Simulation summary

* cubic perovskite cesium cadmium fluoride (Pm3̄m), point defect O_F, O doping level: 4.17%: PBE total spin moment per cell 1 μ_B, largest local spin magnetic moment μ_spin 0.915 μ_B
* ZnMgGeO₄ (Imma), point defect N_O (next to 1 Ge, 1 Mg and 2 Zn), on 1 of 16 sublattice sites: LDA total spin moment per cell 1 μ_B, largest local spin magnetic moment μ_spin 0.574 μ_B
* AlGa₂ScO₆ (R3), point defect V_Ga× (site 1 of 2), supercell size: 40 atoms: PBE total spin moment per cell 3 μ_B, largest local spin magnetic moment μ_spin 0.395 μ_B
* AlInSb₂ (I4̄2d), point defect Sn_Sb, on 1 of 16 sublattice sites: PBEsol (remark: doubtful) total spin moment per cell 0.174 μ_B, largest local spin magnetic moment μ_spin 0.028 μ_B